Calculated properties

We ran DFT-r2SCAN on an O–B defect pair (ON–BAl) in AlN (charge state 0, Cs symmetry) and found that its ⟨d(B–N)⟩ over 3 N neighbors of the defect B is 1.604 Å, its ⟨d(O–Al)⟩ over 3 Al neighbors of the defect O is 1.826 Å and its total magnetic moment (spin contribution) is 1 Bohr magnetons.